Simulation summary

WC predicts that CoZrSi2 (Pmn21) (remark: doubtful: it includes the strain energy of another functional's geometry) has a heat of formation of -0.7 eV/atom.

PBE gives an ultrathin sheet of indium monoiodide a computed lowest direct bandgap of 1.988 eV.

SevenNet-0 (machine-learned potential) predicts that the Ni-Al compound Ni₂Al (P3̄m1) (ε = +4.5% along [112̄0], all other strain components zero) has an E_strain of 16.78 meV atom⁻¹ and a σ (uniaxial, tension positive) of 9.935 GPa.

PBEsol predicts that Na₃CaYSe₄ (sodium calcium yttrium selenide) (P4̄3m) has an electron band mass of 0.37 m0.

r2SCAN gives ZnInAlO₄ (zinc indium aluminum oxide) (Imma) (-4.5% uniaxial deformation along [010]) an electron band mass of 0.29 m0.

CHGNet 0.3.0 (machine-learned potential) gives an ultrathin sheet of Ga₂SeS (+1% in-plane biaxial strain) an E_strain of 0.945 meV atom⁻¹ and an average in-plane stress (tensile positive) of 0.448 N/m.

revPBE gives YScFe4 (F-43m) a magnetization M of 0.9 μ_B/atom.

PBE gives GeSiN₂O (Cm) (-3% uniaxial deformation along [100]) a volume of 13 Å³/atom.

PBE gives Ca₂In₂O₅ (calcium indium oxide) (Ima2) (fixed Sr₂In₂O₅ cell) (remark: doubtful: the cells may differ in a second way, such as a distortion that only some of them made, so their differences needn't come from the stated change) a computed bandgap of 0.9 eV.

PBEsol gives Sc₃GaN₄ (scandium gallium nitride) (Cmmm) a K_0 of 211 GPa.

PBE+D3(BJ) gives lead monoxide (Pmn2₁) (fixed SnO cell) an average nearest-neighbor distance of 2.255 angstrom.

r2SCAN predicts that CdZn₂O₃ (cadmium zinc oxide) (P6₃mc) (ε = +2.4% along [0001], all other strain components zero) has a computed lowest direct bandgap of 0.504 eV.

optB86b-vdW gives SnGeSi2O8 (Cmm2) (-1% biaxial strain in the (001) plane) a computed bandgap of 2.7 eV.

PBEsol predicts that HgBa₂CuO₄ (mercury barium copper oxide) (P4/mmm) ((001) plane strained biaxially by +3%) has a density of states within about 0.2 eV of the Fermi energy of 0.101 states/eV per atom, an E_strain of 15.38 meV atom⁻¹ and an average in-plane stress (tensile positive) of 4.556 GPa.

PET-OMat-S (machine-learned potential) gives the In-Ni-Ag compound In₂NiAg (F4̄3m) a minimum optical phonon frequency ω_min at the Γ point (imaginary modes negative) of 50.62 cm⁻¹.

PBEsol predicts that Al₆P₅N (P31m) has a hole effective mass (harmonic mean over directions) of 0.428 m0, a G_Hill of 49.31 GPa, an aggregate Young's modulus Y (VRH) of 126.8 GPa, a C11 of 171.5 GPa and a C12 of 70.27 GPa.

SevenNet-l3i5 (machine-learned potential) predicts that Ba₂TaSnO₆ (barium tantalum tin oxide) (P4/mmm) has a G_Hill of 77.68 GPa, an aggregate Young's modulus Y (VRH) of 186.0 GPa, a C11 of 251.6 GPa, a C12 of 53.44 GPa, a C13 of 38.34 GPa and a C33 of 174.1 GPa.

PBE predicts that the W-Mo compound W₂Mo (Fmmm) (+3% uniaxial deformation along [100]) has a density of states within about 0.2 eV of the Fermi energy of 0.537 states/eV per atom, an E_strain of 15.85 meV atom⁻¹ and a σ (uniaxial, tension positive) of 10.39 GPa.

r2SCAN predicts that cadmium tetraphosphide (P2₁/c) (+2.25% uniaxial deformation along [001]) has a computed lowest direct bandgap of 0.787 eV. Experiment gives unstrained CdP4 (monoclinic, P21/c) a band gap of 1.15 eV (polycrystal, thermal gap from electrical measurements, resistivity and Hall constant).

SevenNet-l3i5 (machine-learned potential) gives Sn₂ZrTiO₆ (tin zirconium titanium oxide) (R3m) (remark: without LO-TO splitting) a highest-frequency Γ mode without LO–TO splitting of 745 cm⁻¹.

PBEsol+D3(BJ) predicts that In₂Ga₆Se₅S₃ (P3m1) has a hole effective mass (harmonic mean over directions) of 0.231 m0.

PET-OMat-S (machine-learned potential) predicts that Ag (Fm-3m) (+2% uniaxial strain along [001], other dimensions held) has an E_strain of 2.371 meV atom⁻¹ and a σ (uniaxial, tension positive) of 2.066 GPa.

r2SCAN predicts that Sr₄IBr₇ (Cm) (fixed Ca₄IBr₇ cell) has an average nearest-neighbor distance of 2.971 angstrom and an average Sr-site bond length (6 nearest neighbors) of 2.999 angstrom.

r2SCAN gives In₃GaAlAs₅ (indium gallium aluminum arsenide) (R3m) (fixed In₃GaAlP₅ cell) a hole effective mass (harmonic mean over directions) of 0.156 m0.